1. defect chalcopyrite Al$_2$CdS$_4$ [I$\bar{4}$, No. 82]: DFT-PBEsol (remark: doubtful) m$_h$* (harmonic average over directions) 1.900 m_0
2. SrBaO$_4$ [Amm2, No. 38], (1+1) SL: PBE+D3 (remark: doubtful) m$_h$* (harmonic average over directions) 2.098 m_0